First-principles data

formula & symmetry & method & remark & transverse speed of sound in a polycrystal [km/s] & elastic Debye temperature [K] \\
\hline
Cu2BeSiS3Se & #8 & PBEsol & - & 3.140 & 406.6 \\
Ga4In2N4SbP & #8 & PBEsol & - & 2.794 & 369.7 \\
Sr3Ca5N4F4 & #8 & PBEsol & - & 3.106 & 403.1 \\
Pd4Te3Se5 & #156 & PET-OMAD-S (machine-learned potential) & - & 1.664 & 202.6 \\
Mg5AsP7 & #8 & PBEsol & - & 3.920 & 490.0 \\
Pt2PdGa & Fmmm & PBEsol & - & 1.968 & 270.2 \\
In4BiP3 & #215 & PBEsol & - & 2.132 & 233.0 \\
Li2CaThTe4 & #10 & PBEsol & - & 1.761 & 190.2 \\
Cs2InGaSe4 & #5 & PET-MAD-S 1.6 (machine-learned potential) & - & 1.299 & 129.8 \\
K2Pt3Se4 & #69 & PBEsol & - & 1.024 & 116.5 \\
La3Y3MgIn2Al3 & #44 & HSE06 & - & 2.567 & 282.4 \\
Cs4BaSr3Bi4 & #121 & PET-OMAD-S (machine-learned potential) & - & 1.069 & 96.84 \\
InSiCN & #156 & r2SCAN & - & 4.349 & 617.5 \\
Ru4ZrGe3 & #229 & PET-OMat-S (machine-learned potential) & - & 2.751 & 374.3 \\
B5N4As & #82 & PBEsol & - & 7.980 & 1351 \\
Ba2C3 & #58 & PBEsol & - & 1.876 & 222.6 \\
Hg2SiSeS3 & #1 & PBEsol & - & 1.770 & 205.4 \\
Al7As4Sb3 & #160 & PBEsol & - & 2.917 & 328.4 \\
CsAgAu2Se2 & #12 & PBEsol & - & 0.978 & 103.5 \\
Cr2Pt3 & #139 & r2SCAN & doubtful: it relaxed to a cell whose proportions differ from the given one's by over 8% & 2.304 & 312.7 \\
Co2FeCu7 & #6 & PET-OMat-S (machine-learned potential) & - & 2.493 & 367.9 \\
Cu2HgSiS4 & #7 & PBEsol & - & 2.364 & 297.1 \\
Sc6Si2TeSe3 & C2 & PET-MAD-S 1.6 (machine-learned potential) & - & 3.341 & 395.3 \\
CdHg3Te2Se2 & #5 & PBEsol & - & 1.384 & 147.0 \\
Cd5PbSe6 & #12 & PET-OMAD-S (machine-learned potential) & - & 1.960 & 228.3 \\
CaSnPbTe3 & #44 & PBEsol & - & 1.969 & 204.9 \\
Mg2Ge2As3P & #5 & MACE-MPA-0 (machine-learned potential) & - & 2.344 & 269.1 \\
ScVO4 & Cmcm & r2SCAN & - & 3.902 & 548.2 \\
Sr4Po3S & #221 & optB88-vdW & - & 1.970 & 194.7 \\
In4AsP3 & Pm-3m & GFN1-xTB (tight binding) & - & 2.594 & 318.8 \\
In5GaAs4Sb2 & #21 & PBEsol & - & 2.099 & 226.5 \\
AlGaSTe2 & #9 & MACE-MPA-0 (machine-learned potential) & - & 1.869 & 198.1 \\